{"compound": "amorphous InGaZnO4 (a-InGaZnO4)", "system": "O atom (bonded to 2 In and 1 Ga; to 2 In, 1 Ga and 1 Zn without the defect; 2.63 Å from the defect) at an O vacancy (charge 0; the missing O was bonded to 2 Ga and 1 Zn; nearest metals In at 2.1 Å, Zn at 2.1 Å, Ga at 2.2 Å, Ga at 2.9 Å and In at 3.2 Å)", "method": "r2SCAN", "remark": "not checked against measurements; a learned potential made the glass; with the core hole its sign may differ", "initial-state O 1s binding-energy shift (relative to its element's mean in the defect-free film) [eV]": -0.26, "initial-state O 1s binding-energy shift (relative to the same atom without the defect) [eV]": -0.56}